Simulation summary

Q: What does r2SCAN+U+rVV10 give for MgFe2I8 in C2/m?
A: The Mg-site V_zz is 0.46 ×10²¹ V/m², the (V_xx − V_yy)/V_zz at the Mg site is 0.14, the Mg quadrupolar coupling constant C_Q (absolute value) is 2.19 MHz, the max. NQR freq. (Mg) is 0.656 MHz, the Fe-site V_zz is -3.37 ×10²¹ V/m² and the (V_xx − V_yy)/V_zz at the Fe site is 0.62.

Task: estimate the DFT (r2SCAN) result for Ti₆Sn₂Sb in P6̄2m, no. 189.
Answer: Sn-site V_zz 13.4 ×10²¹ V/m², (V_xx − V_yy)/V_zz at the Sn site 0.00, Sb-site V_zz -7.04 ×10²¹ V/m², (V_xx − V_yy)/V_zz at the Sb site 0.00, Sb quadrupolar coupling constant C_Q (absolute value) 92.4 MHz and max. NQR freq. (Sb) 27.7 MHz

Task: estimate the DFT (r2SCAN) result for KAuIn₃ in I4mm, no. 107.
Answer: K-site V_zz 0.95 ×10²¹ V/m², (V_xx − V_yy)/V_zz at the K site 0.00, K quadrupolar coupling constant C_Q (absolute value) 1.38 MHz and max. NQR freq. (K) 0.691 MHz

Task: estimate the DFT (r2SCAN) result for Sr₃Zn₂Ge₂ in C2/m, no. 12.
Answer: Zn-site V_zz 10.4 ×10²¹ V/m², (V_xx − V_yy)/V_zz at the Zn site 0.29, Zn quadrupolar coupling constant C_Q (absolute value) 30.6 MHz, max. NQR freq. (Zn) 9.03 MHz, Ge-site V_zz 13.3 ×10²¹ V/m² and (V_xx − V_yy)/V_zz at the Ge site 0.33

Task: estimate the r2SCAN+rVV10 result for C₂H₈CdCl₃N in P2₁/c, no. 14.
Answer: N-site V_zz -1.35 ×10²¹ V/m², (V_xx − V_yy)/V_zz at the N site 1, N quadrupolar coupling constant C_Q (absolute value) 0.667 MHz, max. NQR freq. (N) 0.667 MHz, Cd-site V_zz 3.47 ×10²¹ V/m² and (V_xx − V_yy)/V_zz at the Cd site 0.61

Task: estimate the DFT (r2SCAN) result for CaRhBi in Pnma, no. 62.
Answer: Ca-site V_zz 0.23 ×10²¹ V/m², (V_xx − V_yy)/V_zz at the Ca site 0.23, Ca quadrupolar coupling constant C_Q (absolute value) 0.231 MHz, max. NQR freq. (Ca) 0.049 MHz, Rh-site V_zz 6.35 ×10²¹ V/m² and (V_xx − V_yy)/V_zz at the Rh site 0.15

Q: What does r2SCAN+rVV10 give for CdGa₂I₂Br₂ in C2/m, no. 12?
A: The I-site V_zz is -22.7 ×10²¹ V/m², the (V_xx − V_yy)/V_zz at the I site is 0.38, the I quadrupolar coupling constant C_Q (absolute value) is 378 MHz, the max. NQR freq. (I) is 110 MHz, the Br-site V_zz is 11.7 ×10²¹ V/m² and the (V_xx − V_yy)/V_zz at the Br site is 0.06.

Task: estimate the r2SCAN+U+rVV10 result for Ag₅NiBr₈ in Immm, no. 71.
Answer: Ni-site V_zz 1.49 ×10²¹ V/m², (V_xx − V_yy)/V_zz at the Ni site 0.13, Ni quadrupolar coupling constant C_Q (absolute value) 5.84 MHz and max. NQR freq. (Ni) 2.93 MHz

Task: estimate the r2SCAN+rVV10 result for potassium hexachlorotantalate(V) in C2/c, no. 15.
Answer: K-site V_zz 0.116 ×10²¹ V/m², (V_xx − V_yy)/V_zz at the K site 0.70, K quadrupolar coupling constant C_Q (absolute value) 0.170 MHz, max. NQR freq. (K) 0.092 MHz, Ta-site V_zz 0.40 ×10²¹ V/m² and (V_xx − V_yy)/V_zz at the Ta site 0.87

Q: What does DFT (r2SCAN) give for Y₈RuCu₂ in C2/m, no. 12?
A: The Ru-site V_zz is 4.96 ×10²¹ V/m², the (V_xx − V_yy)/V_zz at the Ru site is 0.84, the Ru quadrupolar coupling constant C_Q (absolute value) is 55.2 MHz, the max. NQR freq. (Ru) is 15.0 MHz, the Cu-site V_zz is -3.90 ×10²¹ V/m² and the (V_xx − V_yy)/V_zz at the Cu site is 0.42.

Task: estimate the DFT (r2SCAN) result for Ni₄AuIn in F4̄3m, no. 216.
Answer: Ni-site V_zz -1.23 ×10²¹ V/m², (V_xx − V_yy)/V_zz at the Ni site 0.00, Ni quadrupolar coupling constant C_Q (absolute value) 4.82 MHz, max. NQR freq. (Ni) 2.41 MHz, Au-site V_zz 0.00 ×10²¹ V/m² and In-site V_zz 0.00 ×10²¹ V/m²

Q: What does DFT (r2SCAN) give for Sc₄Sb₃As in Cmmm, no. 65?
A: The As-site V_zz is -0.29 ×10²¹ V/m², the (V_xx − V_yy)/V_zz at the As site is 0.45, the As quadrupolar coupling constant C_Q (absolute value) is 2.21 MHz and the max. NQR freq. (As) is 1.14 MHz.